HSE06 on r2SCAN+rVV10 geometries gives a t-ZrO2 (001) slab in vacuum (P42/nmc, 6 cation layers) (orientation given for a 3.6 × 3.6 × 5.2 Å bulk cell, top and bottom each with 1 × (O exchanged for 2 Cl) per 26 Å²) (remark: this method missed its lab check; it may have no barrier to the lower form; only metastable; the k-mesh can miss a band edge) an ionisation energy (from the bulk band edge, mean of both faces) of 10.18 eV.

r2SCAN+rVV10 gives an unsupported 6-cation-layer (100) slab cleaved from ferroelectric o-Hf0.5Zr0.5O2 (Pca21) (polar axis c, Hf and Zr in alternate planes, with 1 × (3 O replaced by 2 N) on each face per 26 Å² cell) (remark: the same calculation in HSE06 missed its lab check; the k-mesh can miss a band edge) an ionisation energy (from the bulk band edge, polarization's positive face) of 7.91 eV and an ionisation energy (from the bulk band edge, polarization's negative face) of 8.17 eV.